tetragonal Li5HgCd4 (space group P4/mmm) by r2SCAN -> plasma energy 7.49 eV, vF,rms 11.4 ×10⁵ m/s, interconnect figure of merit ρλ 10.4 ×10⁻¹⁶ Ω m², lowest Drude plasma frequency 7.41 eV, maximum plasma frequency 7.66 eV, best-axis ρλ 10.2 ×10⁻¹⁶ Ω m²
Y4Pt3 (space group R-3) by r2SCAN -> plasma energy 2.08 eV, vF,rms 2.61 ×10⁵ m/s, interconnect figure of merit ρλ 31.5 ×10⁻¹⁶ Ω m², lowest Drude plasma frequency 1.99 eV, maximum plasma frequency 2.12 eV, best-axis ρλ 30.3 ×10⁻¹⁶ Ω m²
tetragonal Y2AuAl (space group P4/mmm) by r2SCAN -> plasma energy 4.39 eV, vF,rms 5.20 ×10⁵ m/s, interconnect figure of merit ρλ 14.0 ×10⁻¹⁶ Ω m², lowest Drude plasma frequency 4.34 eV, maximum plasma frequency 4.50 eV, best-axis ρλ 13.6 ×10⁻¹⁶ Ω m²
orthorhombic BaSrPd3P3 (space group Immm) by r2SCAN -> plasma energy 3.06 eV, vF,rms 4.98 ×10⁵ m/s, interconnect figure of merit ρλ 28.1 ×10⁻¹⁶ Ω m², lowest Drude plasma frequency 1.78 eV, maximum plasma frequency 3.77 eV, best-axis ρλ 19.9 ×10⁻¹⁶ Ω m²
rhombohedral Sc2MoAl3 (space group R-3m) by r2SCAN -> plasma energy 3.65 eV, vF,rms 4.19 ×10⁵ m/s, interconnect figure of merit ρλ 17.1 ×10⁻¹⁶ Ω m², lowest Drude plasma frequency 3.25 eV, maximum plasma frequency 4.33 eV, best-axis ρλ 12.3 ×10⁻¹⁶ Ω m²
BiSb2Te3 (space group P-3m1) by r²SCAN+rVV10 -> plasma energy 0.37 eV, vF,rms 3.40 ×10⁵ m/s, lowest Drude plasma frequency 0.22 eV, maximum plasma frequency 0.42 eV
tetragonal Cr2CoNi9 (space group P4/mmm) by r2SCAN -> plasma energy 3.31 eV, vF,rms 1.91 ×10⁵ m/s, interconnect figure of merit ρλ 10.6 ×10⁻¹⁶ Ω m², lowest Drude plasma frequency 2.45 eV, maximum plasma frequency 3.67 eV, best-axis ρλ 8.74 ×10⁻¹⁶ Ω m²
tetragonal Ca3MgPd4 (space group P4/mmm) by r2SCAN -> plasma energy 4.99 eV, vF,rms 7.43 ×10⁵ m/s, interconnect figure of merit ρλ 15.8 ×10⁻¹⁶ Ω m², lowest Drude plasma frequency 4.80 eV, maximum plasma frequency 5.08 eV, best-axis ρλ 14.5 ×10⁻¹⁶ Ω m²
hexagonal SrHfCu4Al2 (space group P-6m2) by r2SCAN -> plasma energy 3.80 eV, vF,rms 4.98 ×10⁵ m/s, interconnect figure of merit ρλ 19.3 ×10⁻¹⁶ Ω m², lowest Drude plasma frequency 1.91 eV, maximum plasma frequency 4.45 eV, best-axis ρλ 14.4 ×10⁻¹⁶ Ω m²
tetragonal Sc5Ni2Ru (space group I4/mcm) by r2SCAN -> plasma energy 1.94 eV, vF,rms 1.80 ×10⁵ m/s, interconnect figure of merit ρλ 26.9 ×10⁻¹⁶ Ω m², lowest Drude plasma frequency 1.77 eV, maximum plasma frequency 2.02 eV, best-axis ρλ 25.9 ×10⁻¹⁶ Ω m²
tetragonal Sc5Co4Zn (space group P4/mmm) by r2SCAN -> plasma energy 3.13 eV, vF,rms 3.82 ×10⁵ m/s, interconnect figure of merit ρλ 21.3 ×10⁻¹⁶ Ω m², lowest Drude plasma frequency 0.98 eV, maximum plasma frequency 3.77 eV, best-axis ρλ 15.0 ×10⁻¹⁶ Ω m²
tetragonal Sc4FeCo (space group P4/mmm) by r2SCAN -> plasma energy 3.43 eV, vF,rms 3.65 ×10⁵ m/s, interconnect figure of merit ρλ 17.0 ×10⁻¹⁶ Ω m², lowest Drude plasma frequency 3.07 eV, maximum plasma frequency 3.59 eV, best-axis ρλ 14.1 ×10⁻¹⁶ Ω m²
rhombohedral Sc4Pt2CuAu (space group R-3m) by r2SCAN -> plasma energy 4.84 eV, vF,rms 5.17 ×10⁵ m/s, interconnect figure of merit ρλ 11.5 ×10⁻¹⁶ Ω m², lowest Drude plasma frequency 4.79 eV, maximum plasma frequency 4.86 eV, best-axis ρλ 11.4 ×10⁻¹⁶ Ω m²
monoclinic Pt7Zn3 (space group C2/m) by r2SCAN -> plasma energy 3.85 eV, vF,rms 3.65 ×10⁵ m/s, interconnect figure of merit ρλ 13.9 ×10⁻¹⁶ Ω m², lowest Drude plasma frequency 3.37 eV, maximum plasma frequency 4.34 eV, best-axis ρλ 10.9 ×10⁻¹⁶ Ω m²
tetragonal La6ZnIn (space group I4/mmm) by r2SCAN -> plasma energy 2.62 eV, vF,rms 3.47 ×10⁵ m/s, interconnect figure of merit ρλ 27.0 ×10⁻¹⁶ Ω m², lowest Drude plasma frequency 1.34 eV, maximum plasma frequency 3.06 eV, best-axis ρλ 20.3 ×10⁻¹⁶ Ω m²
orthorhombic SrCaCuSi3 (space group Fmmm) by r2SCAN -> plasma energy 1.82 eV, vF,rms 4.63 ×10⁵ m/s, interconnect figure of merit ρλ 70.0 ×10⁻¹⁶ Ω m², lowest Drude plasma frequency 1.41 eV, maximum plasma frequency 2.27 eV, best-axis ρλ 46.4 ×10⁻¹⁶ Ω m²
hexagonal CaAg2In (space group P63/mmc) by r2SCAN -> plasma energy 5.60 eV, vF,rms 8.35 ×10⁵ m/s, interconnect figure of merit ρλ 13.7 ×10⁻¹⁶ Ω m², lowest Drude plasma frequency 4.86 eV, maximum plasma frequency 5.94 eV, best-axis ρλ 12.6 ×10⁻¹⁶ Ω m²
NbRhIrCu (space group F-43m) by r2SCAN -> plasma energy 2.81 eV, vF,rms 4.98 ×10⁵ m/s, interconnect figure of merit ρλ 34.2 ×10⁻¹⁶ Ω m²
tetragonal SrAu2GaGe (space group P4/nmm) by r2SCAN -> plasma energy 5.20 eV, vF,rms 7.37 ×10⁵ m/s, interconnect figure of merit ρλ 14.3 ×10⁻¹⁶ Ω m², lowest Drude plasma frequency 4.83 eV, maximum plasma frequency 5.37 eV, best-axis ρλ 12.8 ×10⁻¹⁶ Ω m²
tetragonal Nb2RuIr (space group P4/mmm) by r2SCAN -> plasma energy 7.12 eV, vF,rms 5.55 ×10⁵ m/s, interconnect figure of merit ρλ 5.68 ×10⁻¹⁶ Ω m², lowest Drude plasma frequency 7.00 eV, maximum plasma frequency 7.36 eV, best-axis ρλ 5.52 ×10⁻¹⁶ Ω m²
BaMg2ZnGe (space group I4mm) by r2SCAN -> plasma energy 3.77 eV, vF,rms 6.12 ×10⁵ m/s, interconnect figure of merit ρλ 21.8 ×10⁻¹⁶ Ω m², lowest Drude plasma frequency 3.39 eV, maximum plasma frequency 3.95 eV, best-axis ρλ 19.8 ×10⁻¹⁶ Ω m²
orthorhombic Y3Ag3In8 (space group Immm) by r2SCAN -> plasma energy 2.90 eV, vF,rms 4.54 ×10⁵ m/s, interconnect figure of merit ρλ 29.4 ×10⁻¹⁶ Ω m², lowest Drude plasma frequency 2.79 eV, maximum plasma frequency 3.06 eV, best-axis ρλ 27.4 ×10⁻¹⁶ Ω m²
orthorhombic Mg2Ni3Si5 (space group Cmc21) by r2SCAN -> plasma energy 3.88 eV, vF,rms 5.42 ×10⁵ m/s, interconnect figure of merit ρλ 19.0 ×10⁻¹⁶ Ω m², lowest Drude plasma frequency 2.33 eV, maximum plasma frequency 5.28 eV, best-axis ρλ 10.5 ×10⁻¹⁶ Ω m²
tetragonal Y5Zn2Sn (space group I4/mcm) by r2SCAN -> plasma energy 1.69 eV, vF,rms 2.34 ×10⁵ m/s, interconnect figure of merit ρλ 44.3 ×10⁻¹⁶ Ω m², lowest Drude plasma frequency 1.35 eV, maximum plasma frequency 2.21 eV, best-axis ρλ 27.4 ×10⁻¹⁶ Ω m²
YNi2Al2 (space group I4/mmm) by r2SCAN -> plasma energy 5.81 eV, vF,rms 5.65 ×10⁵ m/s, interconnect figure of merit ρλ 8.61 ×10⁻¹⁶ Ω m², lowest Drude plasma frequency 4.40 eV, maximum plasma frequency 6.40 eV, best-axis ρλ 6.97 ×10⁻¹⁶ Ω m²
Y3RhPt2Zn2Sn (space group Amm2) by r2SCAN -> plasma energy 3.42 eV, vF,rms 3.80 ×10⁵ m/s, interconnect figure of merit ρλ 17.3 ×10⁻¹⁶ Ω m², lowest Drude plasma frequency 2.57 eV, maximum plasma frequency 4.58 eV, best-axis ρλ 10.1 ×10⁻¹⁶ Ω m²
rhombohedral La3Ag2Ga7 (space group R-3m) by r2SCAN -> plasma energy 3.54 eV, vF,rms 5.21 ×10⁵ m/s, interconnect figure of merit ρλ 23.1 ×10⁻¹⁶ Ω m², lowest Drude plasma frequency 3.12 eV, maximum plasma frequency 3.73 eV, best-axis ρλ 20.6 ×10⁻¹⁶ Ω m²
orthorhombic Y4Si7 (space group Pmm2) by r2SCAN -> plasma energy 3.22 eV, vF,rms 4.55 ×10⁵ m/s, interconnect figure of merit ρλ 23.0 ×10⁻¹⁶ Ω m², lowest Drude plasma frequency 2.37 eV, maximum plasma frequency 3.67 eV, best-axis ρλ 17.9 ×10⁻¹⁶ Ω m²
trigonal La2Pd6B (space group P-3m1) by r2SCAN -> plasma energy 3.34 eV, vF,rms 5.83 ×10⁵ m/s, interconnect figure of merit ρλ 26.9 ×10⁻¹⁶ Ω m², lowest Drude plasma frequency 3.10 eV, maximum plasma frequency 3.78 eV, best-axis ρλ 20.7 ×10⁻¹⁶ Ω m²
hexagonal LaAu2Sn (space group P63/mmc) by r2SCAN -> plasma energy 4.21 eV, vF,rms 5.66 ×10⁵ m/s, interconnect figure of merit ρλ 17.0 ×10⁻¹⁶ Ω m², lowest Drude plasma frequency 2.78 eV, maximum plasma frequency 4.77 eV, best-axis ρλ 13.6 ×10⁻¹⁶ Ω m²
orthorhombic BaCaPdSi3 (space group Fmmm) by r2SCAN -> plasma energy 3.02 eV, vF,rms 4.66 ×10⁵ m/s, interconnect figure of merit ρλ 26.9 ×10⁻¹⁶ Ω m², lowest Drude plasma frequency 1.72 eV, maximum plasma frequency 3.62 eV, best-axis ρλ 19.3 ×10⁻¹⁶ Ω m²
tetragonal Zr2AgGa2 (space group P4/mbm) by r2SCAN -> plasma energy 2.71 eV, vF,rms 3.15 ×10⁵ m/s, interconnect figure of merit ρλ 22.4 ×10⁻¹⁶ Ω m², lowest Drude plasma frequency 2.39 eV, maximum plasma frequency 3.25 eV, best-axis ρλ 15.3 ×10⁻¹⁶ Ω m²